Simulation summary

When ordered Ba0.5Sr0.5TiO3 (I4mm) (+1.2% isotropic strain within the (001) plane) is calculated with r2SCAN meta-GGA, the volume is 12.6 Å^3/atom. When Sn2CO6 (C2) is calculated with DFT (PBEsol), the wavenumber of the lowest-lying optical phonon at the Brillouin zone centre (negative if imaginary) is 75.09 cm^-1. When LaSi2TaO8 (I-4m2) is calculated with DFT (PBEsol), the wavenumber of the lowest-lying optical phonon at the Brillouin zone centre (negative if imaginary) is 88.92 cm^-1. When Si6C5Ge (Cm) is calculated with DFT (PBE), the volume is 12.0 Å^3/atom.